Calculated properties

crystal; space group; system; theory; remark; result
ZrNi5As; P4/mmm; -; PBEsol; -; "DOS near EF (about ±0.2 eV) 0.480 states/eV per atom; VRH shear modulus G 54.34 GPa; modulus of elasticity (Hill average) 148.2 GPa; single-crystal elastic constant C11 237.9 GPa; single-crystal elastic constant C12 158.3 GPa; single-crystal elastic constant C13 151.0 GPa"
intermetallic TaNiTi2; P4/mmm, #123; -; PET-OMat-S (machine-learned potential); -; "single-crystal elastic constant C44 77.67 GPa; Poisson's ratio (Hill) 0.347; aggregate compressional wave velocity VP 4.950 km s⁻¹; polycrystalline transverse sound velocity 2.393 km s⁻¹; elastic Debye temperature θD 320.3 K"
intermetallic Hf6CuAg5; Cmm2, #35; -; PET-OMat-S (machine-learned potential); -; V/N 19 A^3/atom
SiSSe; Ima2, #46; -; r2SCAN+rVV10; doubtful: it relaxed to a cell whose proportions differ from the given one's by over 8%; V/N 26 A^3/atom
gallium aluminum nitride GaAl2N3; P-3m1, #164; +1% uniaxial strain along [11-20]; MACE-MPA-0 (machine-learned potential); -; "strain energy per atom 1.055 meV per atom; axial stress under uniaxial loading (tensile positive) 3.792 GPa"
LaYCN2O2; P3m1, #156; -; PBEsol; without LO-TO splitting; top zone-centre optical mode 2091 cm-1
Mo2GeSi3; Amm2, #38; -; r2SCAN+SOC; -; formation enthalpy -0.4 eV/atom
lithium thallium chloride LiTlCl2; Cmcm, #63; -; HSE06; -; formation enthalpy -1.5 eV/atom
Cs2TeO4; I4/mmm; -; r2SCAN; -; conduction-band effective mass 0.75 m₀
barium arsenide Ba2As; I4/mmm, #139; -; HSE06; without LO-TO splitting; top zone-centre optical mode 137 cm-1
francium thallium chloride FrTl2Cl3; I4/mmm, #139; -; r2SCAN; -; V/N 38 A^3/atom
zircon-type HfSiO4; -; +3% biaxial strain in the (001) plane, other dimensions held; PBEsol; -; "strain energy per atom 26.67 meV per atom; average of the two in-plane principal stresses (tension taken as positive) 12.03 GPa"